Si-centred dangling bond with O₂Si back-bonds near the interface of SiO₂ grown on Si(110), 1.4 Å into the amorphous SiO2 from interface 1, total charge +1, reaction: Si-H + H on an anion → bare Si + H2
functional: HISS
remark: one path at one site in one model; the same calculation in HSE06 missed its lab check
energy of the initial state relative to the neutral dangling bond alone, H2 in the gas and a hole at the valence edge of Si: -1.03 eV
energy of the transition state relative to the neutral dangling bond alone, H2 in the gas and a hole at the valence edge of Si: -0.47 eV
energy of the final state relative to the neutral dangling bond alone, H2 in the gas and a hole at the valence edge of Si: -0.88 eV

dangling bond of Si3≡Si• type near the Si(001)/HfO₂ interface, 0.6 Å into the Si from interface 1, the upper (001) face of Si against HfO2, total charge +1, reaction: among the atoms of Si-H + H on an anion, a step that breaks Si-H and O-H and forms Si-H and O-H
functional: HISS
remark: one path at one site in one model; the reactants have a lower arrangement; the same calculation in HSE06 missed its lab check
energy of the initial state relative to the neutral dangling bond alone, H2 in the gas and a hole at the valence edge of Si: -1.69 eV